| formula | space group | case | theory | remark | highest spin magnetic moment among all atomic sites [Bohr magnetons] |
|---|---|---|---|---|---|
| cubic MnRhSnTi | F-43m, cubic | on the lattice of TiMnRhGe | SCAN | - | 0.000 |
| monoclinic Ca<sub>5</sub>O<sub>6</sub>V | C2/m, monoclinic | - | r²SCANh | not the ground state | 2.452 |